rev-vdW-DF2 run on 1T-niobium disulfide, +1.2% uniaxial strain along [1-100] finished: mean density of states in a window of roughly ±0.2 eV centred on EF = 0.593 states/eV per atom, ⟨vF⟩ = 4.497 10⁵ m/s, elastic strain energy = 1.158 meV per atom, uniaxial tensile stress (negative in compression) = 1.712 GPa